{"compound": "Sr3As2(0001)", "space_group": "P-3m1", "system": "d_slab = 6.7 Å", "method": "HSE06+BSE", "binding energy Eb of the lowest-energy direct exciton [eV]": 0.572, "EX (lowest bright state) [eV]": 1.608}
{"compound": "Cr2Ru4BeSn", "space_group": "P4/mmm", "method": "r2SCAN", "net spin moment [μ_B/atom]": 0.32}
{"compound": "Hf2PtSi2(100)", "space_group": "P4/mbm", "system": "d_slab = 6.3 Å", "method": "HSE03+SOC", "calculated VBM–CBM gap [eV]": 0.32}
{"compound": "La3MnGaS7", "space_group": "P63", "method": "LDA", "remark": "not the ground state", "highest spin moment of any atom [Bohr magnetons]": 4.536}
{"compound": "SrRh2O6", "space_group": "P-31m", "method": "MACE-MPA-0 (machine-learned potential)", "C44 [GPa]": 22.97, "Γ-point frequency of the computational cell's topmost phonon branch [cm⁻¹]": 572.1, "Poisson's ratio (Voigt–Reuss–Hill average)": 0.330, "longitudinal acoustic velocity (polycrystalline average) [km/s]": 4.960, "polycrystalline shear wave velocity [km/s]": 2.498, "Debye temperature from elastic constants [K]": 343.0}
{"compound": "Bi2Sb4SeTe8", "space_group": "C2/m", "system": "free-standing 2D crystal, layer count 1", "method": "LDA", "calculated VBM–CBM gap [eV]": 0.61}
{"compound": "MoCo3Si5", "space_group": "I-4m2", "system": "Ir dopant on a Co site (IrCo) (next to 8 Si), 1 in every 12 substituted", "method": "LDA", "remark": "doubtful: it includes the strain energy of another functional's geometry", "substitution energy [eV]": 0.23}
{"compound": "V3Pt4Ni", "space_group": "Pmmm", "system": "neutral vacant Pt site (Va_Pt) (next to 4 Pt and 8 V), 32-atom supercell, elemental reference states", "method": "HSE06", "remark": "doubtful: it includes the strain energy of another functional's geometry", "defect formation enthalpy ΔHf [eV]": 3.31}
{"compound": "Cs4RhO4", "space_group": "I4/m", "method": "r2SCAN+D3(BJ)", "remark": "not the ground state", "ΔHf [eV per atom]": -1.31}
{"compound": "Pd2B", "space_group": "Pnnm", "method": "vdW-DF-cx", "average DOS within approximately ±0.4 eV of the Fermi level [states/eV per atom]": 0.268}
{"compound": "Ta2MoWIr6Co6", "space_group": "Imm2", "method": "HSE06", "calculated VBM–CBM gap [eV]": 0.00}
{"compound": "SrSiV2O8(10-10)", "space_group": "P-3", "system": "d_slab = 4.6 Å", "method": "HISS", "calculated smallest direct gap [eV]": 4.499}
{"compound": "Ag3SnSe3", "space_group": "R-3", "method": "HISS", "remark": "doubtful: the cell's symmetry or starting geometry may have kept it from a lower structure", "average DOS within approximately ±0.4 eV of the Fermi level [states/eV per atom]": 0.291}
{"compound": "InAl5N4As2", "space_group": "R3", "system": "Zn dopant on an Al site (ZnAl) (site 2 of 3), 1 in every 10 substituted", "method": "r2SCAN+D3(BJ)-ATM", "remark": "doubtful", "total spin moment per cell [Bohr magnetons]": 0.250, "highest spin moment of any atom [Bohr magnetons]": 0.054}
{"compound": "Zr2TiVC4", "space_group": "R3m", "system": "Cr dopant on a vanadium site (Cr_V), 1 in every 4 substituted", "method": "PBEsol", "average DOS within approximately ±0.4 eV of the Fermi level [states/eV per atom]": 0.300, "spin polarisation in the vicinity of the Fermi level [%]": 3.73, "total spin moment per cell [Bohr magnetons]": 1.133, "highest spin moment of any atom [Bohr magnetons]": 1.183}
{"compound": "CrSbSe", "space_group": "P213", "system": "neutral Sb vacancy, 24-atom cell", "method": "mBJ", "calculated maximum gap around the Fermi energy [eV]": 0.343, "calculated HOMO-LUMO energy gap ΔEHL [eV]": 0.343}